Simulation summary

Formula  Space group  System  Theory  Unit-cell edge length a [Å]  b-axis length [Å]  Lattice parameter c [Å]  Volumetric mass density [g/cc]  Mean nearest-neighbor separation [Å]  d_min(Bi–first shell) [Å]
Bi₄Sb₂Te₉  No. 12  (001) biaxial strain, ε = +4.5%  PBE+D3(BJ)  23.62  4.541  10.91  7.210  3.104  3.098